DFT results

* PdNiCo10Fe2Mn2 (I4/mmm): GGA-PBEsol net magnetization 1.33 μB per atom
* FeMn3C3 (Cmcm): GGA-PBE net magnetization 1.05 μB per atom
* Sn3VS8, 2D sheet, +0.75% in-plane biaxial strain: RPBE (remark: doubtful: the cells may be in different spin or electronic states, so their differences needn't come from the stated change) net magnetization 0.08 μB per atom
* CrMgK2F6 (I4/mmm), P = 5 GPa: r²SCAN net magnetization 0.40 μB per atom
* MnGdGe2 (Immm): PBE+U net magnetization 1.16 μB per atom
* Ni2Pt (I4/mmm): r²SCAN net magnetization 0.62 μB per atom
* V2MnKO7 (P2/c): r²SCAN net magnetization 0.36 μB per atom
* TiMnSrSe4 (Imma), (001) biaxial strain, ε = +3%: GGA-PBEsol net magnetization 0.71 μB per atom
* MoW6Co (P-6m2): vdW-DF-cx net magnetization 0.05 μB per atom
* VGaTe4 (P2/m): r2SCAN+D3(BJ) net magnetization 0.00 μB per atom
* Mn4SeTe3 (P4mm), +1% biaxial strain in the (001) plane: GGA-PBE net magnetization 0.00 μB per atom
* MnCdTe2 (P4/mmm): r²SCAN (remark: not the ground state) net magnetization 1.22 μB per atom